First-principles data

[DFT-r2SCAN] rhombohedral Al7GaO12 (R-3), (10-11) surface, top layer 4 O, then GaAl3, from the bulk band edges: EA = 0.91 eV